DFT results

| formula | case | functional | remark | result |
|---|---|---|---|---|
| gaseous SiF2(NH2)2 | name: diaminodifluorosilane | r²SCAN-D4//ωB97X-D3(BJ) | not checked against measurements | vertical ionization energy 10.16 eV; adiabatic ionization energy 9.26 eV |
| monoclinic HfO₂ | Co-for-Hf substitution (Co_Hf), charge -2, spin 3/2, about C1 symmetry, nucleus: O with 2 Hf at 1.98 to 2.05 Å and 1 Co at 2.09 Å, 2.09 Å from the atom with the most spin | HSE06 hybrid DFT | - | ¹⁷O HFC principal value A_ii (lowest in magnitude) -10.7 MHz; ¹⁷O principal hyperfine coupling constant (middle by magnitude) -10.8 MHz; ¹⁷O principal hyperfine coupling constant (largest in magnitude) -17.8 MHz; core-polarization contribution to the ¹⁷O isotropic hyperfine coupling constant 1.14 MHz |